{"compound": "CsTl3Br6", "space_group": "P2_1/c, monoclinic", "method": "r2SCAN+rVV10", "minimum Tl–Br interatomic distance [angstrom]": 2.74, "minimum Cs–Br interatomic distance [angstrom]": 3.46}